First-principles data

Crystal; Symmetry; Theory; Result
Sn3Sc(0 1 0) surface; Cmcm; DFT-r2SCAN; adsorption energy of intact NH3 (r²SCAN) -0.18 eV
W2Ta3Ti2N8; P-6m2; DFT-r2SCAN; V/N 10.1 Å³/atom